First-principles data

Formula & Case & Functional & Remark & Energy referenced to the polar Pca21 film [meV per formula unit] \\
\hline
HfO$_2$ with the monoclinic P21/c crystal structure & on a (001) polar-phase template at 0% epitaxial strain, each phase in its own minimum-energy orientation & DFT (LDA) & not checked against measurements & -44.7 \\
O-deficient, Ba-doped monoclinic ZrO$_2$ (P21/c), 3.12% of cation sites holding Ba and 1.56% of O sites empty for charge neutrality & 0% biaxial strain relative to the polar phase's (001) plane, lowest-energy orientation for this phase, one Zr$_{31}$BaO$_{63}$ SQS cell & DFT-PBEsol & not checked against measurements & -32.6 \\